Relaxed structures from a DFT study of W on Hf's site near the interface of amorphous HfO2 on monolayer WSe2

They can include metastable forms and reference structures, such as a clean host or a free molecule. Learned potentials proposed many of the starting structures, and made any amorphous part.

A periodic cell (H8Hf49O104Se32W17), relaxed in r2SCAN+rVV10:
210
Lattice="13.1978 0 0 0 11.4296 0 0 0 20.1295" pbc="T T T"
Se 1.992 0.463 1.609
Se 5.293 0.494 1.587
Se 8.628 0.462 1.553
Se 11.922 0.47 1.588
Se 0.363 3.313 1.584
Se 3.63 3.305 1.608
Se 6.954 3.32 1.551
Se 10.286 3.318 1.554
Se 2.006 6.181 1.601
Se 5.28 6.178 1.577
Se 8.611 6.209 1.552
Se 11.928 6.171 1.579
Se 0.359 9.043 1.583
Se 3.638 9.061 1.609
Se 6.968 9.059 1.572
Se 10.279 9.053 1.574
W 8.626 2.371 3.209
W 0.349 5.221 3.248
W 6.963 5.231 3.211
W 10.263 5.227 3.217
W 5.308 8.092 3.23
W 8.62 8.105 3.229
W 11.911 8.081 3.244
W 6.967 10.966 3.23
W 10.266 10.951 3.246
W 1.992 2.36 3.282
W 5.31 2.383 3.251
W 11.905 2.372 3.252
W 3.644 5.219 3.255
W 1.999 8.089 3.259
W 0.353 10.938 3.274
W 3.656 10.955 3.267
Se 2.004 0.454 4.95
Se 5.325 0.479 4.919
Se 8.615 0.482 4.9
Se 11.899 0.474 4.931
Se 0.332 3.335 4.927
Se 3.653 3.32 4.935
Se 6.997 3.327 4.867
Se 10.245 3.334 4.895
Se 1.981 6.179 4.901
Se 5.318 6.163 4.882
Se 8.61 6.186 4.876
Se 11.893 6.175 4.912
Se 0.349 9.029 4.935
Se 3.665 9.032 4.912
Se 10.262 9.042 4.912
Se 6.963 9.054 4.89
H 4.915 7.833 7.056
H 8.322 7.073 7.4
H 0.377 0.369 7.626
O 5.766 3.703 7.603
H 2.219 5.678 7.639
O 1.121 2.196 7.743
O 3.058 6.169 7.681
O 0.065 10.907 7.839
O 11.155 2.474 7.88
O 5.21 7.391 7.865
O 3.308 9.458 8.019
O 8.284 7.75 8.088
O 0.087 5.165 8.343
O 4.374 1.2 8.408
O 7.727 1.461 8.374
W 6.066 2.154 8.504
Hf 12.859 3.291 8.547
Hf 4.798 5.307 8.496
O 1.022 7.876 8.57
O 6.238 10.344 8.848
O 11.816 8.602 8.909
Hf 2.538 2.033 9.094
O 3.457 3.879 9.12
O 10.702 6.266 9.05
Hf 2.977 7.811 9.059
Hf 0.332 9.688 9.311
Hf 4.212 10.622 9.29
Hf 9.95 8.095 9.412
Hf 6.553 8.169 9.383
Hf 10.184 2.064 9.482
O 8.893 3.725 9.648
Hf 12.777 6.69 9.554
O 2.25 0.131 9.691
O 6.279 6.097 9.675
O 9.846 11.378 9.766
Hf 7.773 11.264 9.925
O 8.264 9.235 9.994
O 4.698 8.742 10.114
O 0.973 3.057 10.178
O 3.884 6.107 10.192
O 6.023 1.447 10.335
O 11.497 3.704 10.281
O 11.834 1.375 10.423
O 2.144 9.196 10.496
Hf 10.035 5.154 10.726
O 1.495 6.289 10.665
Hf 7.37 3.116 10.927
Hf 2.474 4.486 11.012
O 9.091 6.99 11.017
O 13.113 10.754 11.03
O 3.249 2.247 11.136
O 13.074 8.198 11.112
O 8.495 1.435 11.201
O 10.532 9.065 11.241
O 11.753 6.098 11.384
O 4.208 10.937 11.383
O 6.519 7.939 11.542
Hf 11.175 11.14 11.515
Hf 5.313 6.18 11.702
O 7.073 10.567 11.689
Hf 1.899 11.218 11.751
Hf 12.77 2.739 11.851
O 6.656 4.713 11.997
Hf 1.689 7.865 12.042
Hf 8.489 8.772 12.139
O 9.11 4.038 12.168
O 3.961 4.71 12.325
Hf 4.583 1.458 12.385
O 1.022 4.293 12.424
O 3.735 7.863 12.442
Hf 5.225 9.422 12.463
O 0.892 1.384 12.64
Hf 11.68 7.737 12.632
O 6.486 2.284 12.722
O 11.375 1.295 12.834
O 9.398 10.707 12.924
O 1.498 9.699 13.046
Hf 7.714 0.567 13.204
O 3.092 0.382 13.328
O 11.909 3.785 13.366
O 11.912 9.685 13.516
O 0.432 7.307 13.559
O 9.77 8.142 13.599
O 5.677 11.389 13.551
O 7.085 8.969 13.698
Hf 7.851 4.145 13.766
O 5.302 6.353 13.826
O 8.625 2.193 14.019
O 3.802 2.649 13.967
O 8.041 6.178 14.002
O 11.48 6.251 14.115
Hf 0.127 5.171 14.174
Hf 10.602 2.475 14.278
Hf 2.012 1.708 14.447
Hf 4.264 4.542 14.432
O 2.604 5.753 14.452
O 4.673 9.11 14.505
Hf 0.433 9.664 14.797
O 0.793 3.274 14.885
Hf 10.26 10.044 14.863
O 6.226 4.028 14.973
Hf 6.657 7.472 14.971
O 9.602 4.281 15.1
Hf 9.774 6.466 15.148
Hf 3.396 7.462 15.135
O 7.779 11.226 15.117
O 10.266 0.684 15.328
O 1.333 11.386 15.345
Hf 5.653 10.714 15.472
O 1.876 8.646 15.742
O 12.06 10.365 15.916
O 10.263 8.316 15.983
O 11.545 2.633 16.102
O 13.118 5.262 16.208
O 5.111 7.005 16.18
O 7.957 6.854 16.361
O 6.1 1.15 16.515
O 2.393 2.124 16.468
O 4.216 4.122 16.536
O 6.581 9.259 16.52
O 4.05 11.068 16.746
Hf 8.375 0.77 16.872
O 8.145 2.855 16.863
Hf 0.246 3.274 16.916
Hf 6.207 3.386 16.94
O 2.869 6.678 16.954
Hf 11.457 0.551 17.127
O 10.152 5.81 17.109
O 9.717 10.556 17.097
O 12.733 7.969 17.159
Hf 10.088 3.713 17.265
Hf 1.997 0.172 17.364
O 0.146 1.203 17.546
Hf 1.592 8.012 17.832
O 6.465 5.119 17.926
Hf 10.832 8.808 17.871
O 10.002 1.655 17.971
Hf 3.246 3.14 18.085
Hf 12.356 6.101 18.091
Hf 4.692 6.435 18.053
O 11.889 4.057 18.203
Hf 8.163 6.392 18.248
Hf 5.123 0.498 18.329
O 1.424 9.98 18.283
O 1.435 3.756 18.396
O 7.333 11.418 18.404
Hf 7.017 9.362 18.464
O 5.27 2.577 18.558
O 8.81 8.343 18.574
O 11.81 10.492 18.658
O 3.162 1.125 18.754
O 6.385 7.439 18.789
O 3.602 8.043 18.833
H 12.765 10.369 18.835
O 8.977 4.537 18.925
O 0.851 6.581 18.969
O 3.63 5.007 19.119
O 11.115 7.275 19.085
H 4.086 8.857 19.116
O 5.259 10.106 19.132
H 2.718 5.329 19.275
H 8.414 3.945 19.442

A periodic cell (H8Hf49O104Se32W17, charge +2), relaxed in HSE06+D3(BJ):
210
Lattice="13.1978 0 0 0 11.4296 0 0 0 20.1295" pbc="T T T"
Se 2.002 0.68 1.635
Se 5.308 0.701 1.6
Se 8.653 0.685 1.569
Se 11.942 0.683 1.608
Se 0.379 3.528 1.613
Se 3.642 3.506 1.639
Se 6.971 3.527 1.566
Se 10.312 3.525 1.583
Se 2.012 6.396 1.629
Se 5.284 6.391 1.581
Se 8.64 6.411 1.565
Se 11.949 6.386 1.598
Se 0.379 9.255 1.611
Se 3.643 9.282 1.621
Se 6.998 9.272 1.581
Se 10.304 9.265 1.589
W 8.641 2.589 3.219
W 6.973 5.447 3.194
W 10.288 5.437 3.224
W 5.321 8.315 3.215
W 8.641 8.316 3.222
W 6.992 11.18 3.22
W 10.283 11.164 3.248
W 2.004 2.574 3.297
W 5.331 2.596 3.254
W 11.926 2.582 3.265
W 0.362 5.431 3.268
W 3.667 5.435 3.251
W 2.024 8.311 3.271
W 11.929 8.291 3.252
W 0.37 11.149 3.284
W 3.671 11.166 3.269
Se 8.62 6.394 4.847
Se 2.025 0.662 4.941
Se 5.35 0.687 4.893
Se 8.628 0.695 4.888
Se 11.912 0.68 4.922
Se 0.35 3.543 4.933
Se 3.673 3.542 4.916
Se 10.263 3.547 4.89
Se 7.008 3.562 4.857
Se 2.011 6.394 4.894
Se 5.342 6.403 4.855
Se 11.905 6.39 4.911
Se 0.367 9.238 4.926
Se 3.697 9.252 4.91
Se 6.977 9.269 4.861
Se 10.275 9.254 4.898
H 2.97 6.196 6.89
H 8.356 7.487 7.063
O 5.471 3.002 7.336
H 7.252 5.759 7.355
H 0.307 0.344 7.522
O 3.579 6.29 7.646
O 0.931 2.131 7.762
O 0.075 10.871 7.773
O 10.966 2.463 7.872
O 8.256 7.991 7.88
O 6.595 5.935 8.032
O 2.715 9.464 8.248
O 4.071 1.079 8.434
Hf 4.84 4.737 8.363
O 7.692 1.515 8.491
O 13.052 5.089 8.501
W 5.886 1.754 8.594
Hf 12.664 3.213 8.587
O 6.02 11.144 8.631
O 1.047 7.637 8.656
O 10.529 6.419 8.938
O 11.858 8.638 8.868
Hf 2.315 1.953 9.108
O 3.151 3.905 9.088
Hf 3.006 7.622 9.13
Hf 0.601 9.644 9.138
Hf 9.884 8.286 9.223
O 4.97 8.654 9.214
Hf 4.054 10.538 9.276
Hf 6.707 7.585 9.399
Hf 9.989 2.022 9.455
Hf 12.537 6.734 9.466
O 5.886 3.477 9.601
O 8.726 3.692 9.626
O 9.728 11.28 9.73
O 2.096 0.057 9.837
O 5.047 6.14 9.91
O 8.005 9.23 9.868
Hf 7.66 11.241 9.969
O 0.818 2.926 10.222
O 11.73 1.293 10.334
O 11.269 3.619 10.3
O 5.971 1.34 10.487
O 8.586 6.951 10.547
Hf 9.815 5.168 10.58
O 2.391 6.301 10.69
O 2.233 9.102 10.659
O 12.995 10.503 10.95
O 3.243 2.271 11.111
Hf 7.296 3.138 11.053
Hf 2.402 4.256 11.098
O 0.009 7.797 11.14
O 10.4 8.955 11.131
O 8.447 1.397 11.205
O 11.448 6.103 11.288
O 4.372 10.737 11.297
Hf 11.09 11.066 11.386
O 6.367 7.886 11.518
Hf 12.618 2.612 11.825
O 7.104 10.495 11.769
Hf 1.671 10.99 11.841
Hf 5.151 6.169 11.998
O 8.944 4.163 12.115
O 6.559 4.763 12.126
Hf 1.765 7.742 12.148
Hf 8.427 8.68 12.056
Hf 4.546 1.334 12.331
O 0.878 4.342 12.333
O 3.875 4.662 12.374
O 3.866 7.869 12.47
O 0.778 1.266 12.645
Hf 5.313 9.414 12.639
Hf 11.705 7.592 12.67
O 11.275 1.212 12.767
O 6.424 2.229 12.773
O 9.409 10.608 12.922
O 3.023 0.246 13.201
Hf 7.709 0.539 13.224
O 1.387 9.5 13.171
O 9.717 7.816 13.349
O 11.869 3.688 13.355
O 0.458 7.124 13.609
O 5.649 11.342 13.618
O 7.151 8.855 13.701
O 11.874 9.448 13.657
O 8.649 2.188 13.925
O 3.727 2.49 13.938
Hf 7.82 4.128 13.854
O 7.938 6.122 14.144
O 11.496 6.152 14.138
O 5.206 6.285 14.096
Hf 0.113 5.068 14.179
Hf 10.597 2.424 14.295
Hf 1.943 1.527 14.446
Hf 4.211 4.341 14.522
O 2.637 5.649 14.553
O 4.805 9.024 14.642
O 0.789 3.143 14.829
Hf 10.239 10.091 14.845
O 6.196 3.918 15.022
O 9.591 4.235 15.081
Hf 9.752 6.423 15.118
Hf 6.665 7.493 15.13
Hf 0.34 9.379 15.051
O 7.789 11.263 15.132
O 10.284 0.677 15.342
Hf 3.502 7.311 15.301
O 1.303 11.227 15.403
Hf 5.67 10.72 15.581
O 2.054 8.589 15.8
O 10.177 8.332 15.86
O 11.988 10.341 15.985
O 11.549 2.62 16.124
O 0.007 5.174 16.181
O 5.204 7.1 16.429
O 2.343 2.065 16.471
O 8.011 6.842 16.451
O 6.141 1.118 16.623
O 4.221 3.988 16.552
O 6.683 9.326 16.616
O 12.878 8.015 16.842
O 4.072 11.071 16.809
O 8.155 2.863 16.882
Hf 0.286 3.204 16.909
Hf 8.355 0.775 16.954
Hf 6.227 3.402 17.039
O 10.274 5.785 17.031
O 2.966 6.591 17.096
O 9.676 10.576 17.113
Hf 11.447 0.556 17.172
Hf 10.125 3.718 17.287
Hf 1.995 0.135 17.389
O 0.135 1.171 17.577
Hf 10.821 8.853 17.758
Hf 12.39 6.095 17.926
Hf 1.685 8.011 17.864
O 9.997 1.665 17.997
O 6.466 5.139 18.014
Hf 3.242 3.095 18.122
O 11.935 4.077 18.186
Hf 8.176 6.435 18.343
Hf 4.751 6.474 18.259
O 1.405 9.957 18.303
Hf 5.133 0.5 18.424
O 1.448 3.738 18.388
O 7.364 0.027 18.533
O 5.277 2.576 18.619
O 8.878 8.369 18.584
Hf 7.09 9.416 18.582
O 11.773 10.483 18.675
O 3.165 1.11 18.78
O 9.036 4.593 18.931
O 0.804 6.628 18.902
O 11.241 7.359 18.913
O 6.48 7.473 18.933
O 3.618 8.085 18.937
H 12.713 10.355 18.891
O 3.657 4.955 19.159
H 4.109 8.912 19.174
O 5.285 10.098 19.172
H 2.743 5.265 19.289
H 8.548 4.017 19.527

A periodic cell (H8Hf49O104Se32W17, charge +1, net moment 1 μB), relaxed in HSE06+D3(BJ):
210
Lattice="13.1978 0 0 0 11.4296 0 0 0 20.1295" pbc="T T T"
Se 1.998 0.674 1.627
Se 5.305 0.696 1.595
Se 8.648 0.68 1.565
Se 11.937 0.679 1.604
Se 0.373 3.525 1.604
Se 3.639 3.502 1.629
Se 6.967 3.524 1.558
Se 10.308 3.522 1.576
Se 2.009 6.393 1.621
Se 5.281 6.389 1.574
Se 8.637 6.409 1.561
Se 11.944 6.383 1.593
Se 0.374 9.25 1.606
Se 3.639 9.278 1.616
Se 6.994 9.268 1.578
Se 10.298 9.261 1.585
W 5.326 2.592 3.246
W 8.637 2.586 3.212
W 3.662 5.431 3.244
W 6.969 5.444 3.188
W 10.284 5.433 3.218
W 5.317 8.31 3.211
W 8.636 8.313 3.219
W 11.925 8.287 3.248
W 6.987 11.175 3.218
W 10.279 11.161 3.244
W 1.999 2.57 3.285
W 11.923 2.578 3.26
W 0.359 5.427 3.261
W 2.02 8.307 3.266
W 0.365 11.145 3.278
W 3.667 11.162 3.264
Se 7.004 3.558 4.848
Se 5.337 6.399 4.85
Se 8.616 6.388 4.842
Se 2.019 0.661 4.935
Se 5.344 0.686 4.888
Se 8.623 0.693 4.884
Se 11.909 0.677 4.919
Se 0.349 3.538 4.926
Se 3.665 3.536 4.904
Se 10.259 3.543 4.885
Se 2.008 6.388 4.888
Se 11.903 6.385 4.905
Se 0.363 9.235 4.922
Se 3.691 9.249 4.906
Se 6.972 9.264 4.859
Se 10.272 9.251 4.895
H 2.938 6.18 6.933
H 8.388 7.45 7.084
O 5.461 3.025 7.295
H 7.249 5.751 7.39
H 0.313 0.338 7.559
O 3.577 6.294 7.656
O 0.904 2.118 7.785
O 0.087 10.852 7.769
O 10.943 2.49 7.864
O 8.279 7.979 7.882
O 6.568 5.965 8.031
O 2.723 9.461 8.262
O 4.005 1.058 8.42
Hf 4.844 4.711 8.392
W 5.871 1.745 8.523
O 13.047 5.078 8.505
Hf 12.641 3.203 8.621
O 6.04 11.179 8.58
O 7.84 1.551 8.716
O 1.061 7.631 8.671
O 11.868 8.629 8.874
O 10.54 6.419 8.967
Hf 2.314 1.953 9.116
O 3.122 3.918 9.095
Hf 3.032 7.62 9.151
Hf 9.892 8.285 9.244
O 4.991 8.681 9.194
Hf 0.607 9.634 9.152
Hf 4.058 10.567 9.259
Hf 9.924 2.033 9.418
Hf 6.707 7.609 9.396
Hf 12.547 6.725 9.481
O 5.907 3.528 9.6
O 8.743 3.756 9.649
O 9.737 11.266 9.749
O 2.077 0.052 9.856
O 5.006 6.187 9.912
O 8.005 9.237 9.858
Hf 7.664 11.277 9.971
O 0.81 2.933 10.247
O 11.715 1.316 10.313
O 11.271 3.64 10.317
O 5.985 1.326 10.506
Hf 9.819 5.176 10.635
O 8.605 6.968 10.576
O 2.369 6.301 10.699
O 2.23 9.104 10.675
Hf 7.289 3.084 11
O 12.978 10.512 10.954
O 3.237 2.279 11.114
Hf 2.395 4.259 11.102
O 0.01 7.817 11.149
O 10.411 8.957 11.148
O 8.479 1.373 11.307
O 11.476 6.106 11.311
O 4.393 10.731 11.282
Hf 11.073 11.096 11.371
O 6.372 7.888 11.514
Hf 12.594 2.629 11.819
O 7.112 10.479 11.783
Hf 1.647 10.997 11.844
Hf 5.174 6.156 11.986
O 6.592 4.76 12.082
Hf 8.428 8.695 12.053
O 8.99 4.119 12.157
Hf 1.768 7.743 12.152
Hf 4.569 1.331 12.287
O 0.876 4.36 12.345
O 3.886 4.663 12.369
O 3.872 7.865 12.461
Hf 5.317 9.416 12.624
O 0.763 1.274 12.656
Hf 11.705 7.607 12.676
O 11.259 1.236 12.76
O 6.431 2.258 12.784
O 9.417 10.605 12.934
O 3.026 0.254 13.174
Hf 7.714 0.549 13.215
O 1.384 9.504 13.181
O 11.87 3.697 13.372
O 9.715 7.824 13.365
O 0.455 7.138 13.623
O 5.654 11.35 13.612
O 7.149 8.847 13.705
O 11.878 9.45 13.68
Hf 7.803 4.105 13.82
O 3.729 2.491 13.931
O 8.623 2.178 14.013
O 7.934 6.106 14.132
O 11.494 6.16 14.146
O 5.207 6.28 14.086
Hf 0.11 5.075 14.178
Hf 10.585 2.431 14.294
Hf 1.95 1.531 14.426
Hf 4.204 4.338 14.513
O 2.637 5.657 14.547
O 4.801 9.026 14.634
O 0.805 3.155 14.834
Hf 10.232 10.081 14.845
O 6.185 3.927 15.024
Hf 0.342 9.376 15.05
O 9.588 4.237 15.099
Hf 9.743 6.415 15.111
Hf 6.664 7.476 15.109
O 7.802 11.237 15.136
O 10.309 0.667 15.335
Hf 3.505 7.315 15.291
O 1.304 11.23 15.394
Hf 5.683 10.713 15.562
O 2.058 8.59 15.803
O 10.174 8.323 15.869
O 11.986 10.316 16.013
O 11.551 2.622 16.12
O 0.005 5.176 16.187
O 8.005 6.838 16.439
O 5.203 7.096 16.419
O 2.348 2.059 16.468
O 6.144 1.119 16.605
O 4.213 3.992 16.552
O 6.679 9.315 16.611
O 12.886 8.004 16.85
O 4.079 11.066 16.797
Hf 8.356 0.776 16.938
O 8.151 2.865 16.907
Hf 0.287 3.205 16.902
Hf 6.224 3.4 17.027
O 10.255 5.795 17.049
O 2.967 6.591 17.09
O 9.676 10.578 17.118
Hf 11.45 0.555 17.166
Hf 10.12 3.72 17.278
Hf 1.998 0.131 17.373
O 0.139 1.169 17.571
Hf 10.834 8.859 17.75
Hf 12.389 6.096 17.928
Hf 1.688 8.005 17.861
O 10.001 1.664 17.989
O 6.468 5.134 18.011
Hf 3.242 3.087 18.114
O 11.931 4.079 18.184
Hf 4.756 6.467 18.245
Hf 8.187 6.431 18.326
O 1.412 9.953 18.299
Hf 5.137 0.492 18.404
O 1.448 3.727 18.389
O 7.363 0.025 18.516
O 5.275 2.567 18.61
O 8.883 8.364 18.581
Hf 7.095 9.409 18.563
O 11.773 10.492 18.686
O 3.168 1.099 18.773
O 9.035 4.59 18.936
O 0.81 6.619 18.903
O 11.254 7.371 18.92
O 6.484 7.469 18.923
O 3.625 8.078 18.937
H 12.714 10.363 18.893
O 3.656 4.953 19.153
H 4.118 8.905 19.168
O 5.292 10.096 19.169
H 2.74 5.262 19.267
H 8.521 4.008 19.505

A periodic cell (H8Hf49O104Se32W17, net moment 2 μB), relaxed in HSE06+D3(BJ):
210
Lattice="13.1978 0 0 0 11.4296 0 0 0 20.1295" pbc="T T T"
Se 8.607 6.402 1.547
Se 1.973 0.662 1.631
Se 5.274 0.69 1.605
Se 8.621 0.671 1.564
Se 11.914 0.672 1.606
Se 0.348 3.516 1.602
Se 3.611 3.494 1.623
Se 6.937 3.514 1.551
Se 10.282 3.512 1.57
Se 1.978 6.386 1.613
Se 5.246 6.378 1.575
Se 11.915 6.379 1.579
Se 0.348 9.243 1.605
Se 3.601 9.275 1.617
Se 6.963 9.267 1.576
Se 10.272 9.256 1.584
W 5.299 2.591 3.247
W 8.607 2.58 3.205
W 3.619 5.415 3.242
W 6.948 5.432 3.18
W 10.254 5.428 3.205
W 5.285 8.312 3.2
W 8.608 8.302 3.211
W 11.897 8.278 3.243
W 6.962 11.169 3.221
W 10.253 11.155 3.242
W 1.977 2.561 3.283
W 11.895 2.571 3.258
W 0.331 5.424 3.252
W 1.99 8.292 3.267
W 0.339 11.136 3.281
W 3.638 11.153 3.272
Se 6.977 3.553 4.85
Se 5.301 6.395 4.816
Se 8.59 6.38 4.834
Se 1.991 0.656 4.938
Se 5.324 0.688 4.899
Se 8.6 0.69 4.881
Se 11.882 0.671 4.92
Se 0.325 3.534 4.921
Se 3.638 3.522 4.91
Se 10.228 3.541 4.878
Se 1.974 6.375 4.896
Se 11.872 6.375 4.897
Se 0.333 9.222 4.921
Se 3.662 9.235 4.907
Se 10.241 9.24 4.889
Se 6.947 9.25 4.857
H 5.846 6.647 7.031
H 2.861 5.726 7.144
H 8.519 7.045 7.311
O 5.501 3.27 7.359
H 0.408 0.34 7.538
O 3.564 6.096 7.686
O 0.175 10.842 7.695
O 0.981 2.064 7.764
O 10.989 2.522 7.805
O 6.171 6.293 7.867
O 8.436 7.722 7.991
W 5.974 1.671 8.248
O 2.843 9.368 8.199
O 4.09 0.952 8.357
O 7.933 1.374 8.477
O 13.116 5.025 8.488
O 1.067 7.66 8.539
Hf 12.718 3.145 8.594
Hf 5.03 4.717 8.735
O 6.081 11.083 8.801
O 11.965 8.623 8.909
O 10.71 6.377 9.035
Hf 2.42 1.889 9.095
O 3.2 3.788 9.11
Hf 3.004 7.498 9.12
Hf 0.678 9.636 9.1
Hf 9.954 2.038 9.341
Hf 10.04 8.238 9.315
O 5.023 8.494 9.337
Hf 4.104 10.45 9.277
Hf 6.861 7.492 9.469
O 8.8 3.746 9.619
Hf 12.768 6.674 9.559
O 5.864 3.034 9.72
O 9.864 11.249 9.683
O 2.134 11.388 9.813
O 8.15 9.2 9.854
Hf 7.817 11.227 9.874
O 11.806 1.333 10.191
O 0.877 2.919 10.21
O 6.5 5.561 10.179
O 4.074 5.983 10.217
O 11.318 3.624 10.316
Hf 9.951 5.181 10.606
O 1.66 6.233 10.594
O 2.279 9.026 10.619
O 8.843 7.036 10.731
O 13.058 10.565 10.907
Hf 7.355 3.284 11.047
Hf 2.416 4.352 10.989
O 8.41 1.438 11.099
O 3.213 2.148 11.116
O 13.152 8.009 11.193
O 10.521 9 11.217
O 4.357 10.759 11.324
Hf 11.174 11.132 11.286
O 11.605 6.06 11.393
O 6.427 7.858 11.58
O 7.095 10.5 11.683
Hf 12.672 2.639 11.775
Hf 1.681 10.957 11.835
Hf 5.262 6.069 11.892
O 8.884 4.344 12.128
Hf 1.751 7.718 12.13
Hf 8.488 8.759 12.073
O 6.304 1.882 12.292
Hf 4.396 1.274 12.41
O 0.913 4.204 12.366
O 3.8 4.679 12.391
O 3.86 7.795 12.446
O 6.374 4.44 12.508
O 0.756 1.213 12.643
O 11.249 1.27 12.637
Hf 5.318 9.367 12.598
Hf 11.738 7.641 12.661
O 9.386 10.649 12.892
Hf 7.659 0.51 13.143
O 1.394 9.454 13.167
O 2.952 0.157 13.318
O 11.797 3.694 13.305
O 9.78 8.062 13.526
O 0.467 7.026 13.562
O 5.61 11.283 13.616
O 7.192 8.945 13.707
O 11.981 9.462 13.734
O 8.585 2.247 13.789
Hf 7.865 4.223 13.94
O 3.699 2.456 13.982
Hf 0.036 5.011 14.1
O 8.007 6.219 14.123
O 11.45 6.182 14.147
O 5.273 6.3 14.061
Hf 10.561 2.383 14.216
Hf 4.293 4.344 14.42
Hf 1.876 1.515 14.451
O 2.727 5.596 14.59
O 4.858 8.989 14.619
O 0.67 3.083 14.818
Hf 10.3 9.967 14.778
O 7.669 0.007 15.138
O 10.45 0.576 15.141
O 6.248 3.855 15.073
O 9.616 4.247 15.146
Hf 6.657 7.545 15.082
Hf 0.387 9.341 15.123
Hf 9.773 6.478 15.175
Hf 3.547 7.289 15.25
O 1.217 11.239 15.439
Hf 5.621 10.754 15.568
O 2.199 8.657 15.771
O 10.207 8.307 15.991
O 11.48 2.594 16.095
O 13.153 5.136 16.112
O 11.958 10.188 16.147
O 5.224 7.109 16.416
O 2.277 2.073 16.467
O 4.225 3.974 16.529
O 7.961 6.893 16.456
O 6.65 9.393 16.632
O 6.051 1.143 16.692
O 13.128 7.871 16.66
O 4.011 11.093 16.813
O 8.108 2.863 16.899
Hf 0.223 3.204 16.888
Hf 8.241 0.781 17.01
O 9.565 10.639 17.017
Hf 11.396 0.565 17.061
Hf 6.175 3.381 17.072
O 10.172 5.822 17.112
O 2.984 6.57 17.064
Hf 10.091 3.719 17.265
Hf 1.921 0.141 17.399
O 0.062 1.171 17.577
Hf 12.414 6.161 17.819
Hf 1.723 7.989 17.814
O 9.949 1.653 17.941
Hf 10.63 8.978 17.862
O 6.456 5.133 18.032
Hf 3.189 3.113 18.076
O 11.902 4.123 18.129
Hf 4.728 6.448 18.223
Hf 8.138 6.414 18.323
O 1.382 9.929 18.271
Hf 5.039 0.511 18.447
O 1.399 3.754 18.359
O 7.284 0.032 18.599
Hf 6.981 9.413 18.601
O 5.198 2.582 18.666
O 8.81 8.401 18.662
O 11.573 10.622 18.75
O 3.085 1.13 18.787
O 11.349 7.491 18.835
O 8.991 4.574 18.94
O 0.804 6.611 18.855
O 6.437 7.465 18.933
O 3.62 8.043 18.954
H 12.489 10.489 19.029
O 3.607 4.955 19.146
H 2.693 5.277 19.248
H 4.099 8.878 19.184
O 5.194 10.094 19.192
H 8.476 3.994 19.509
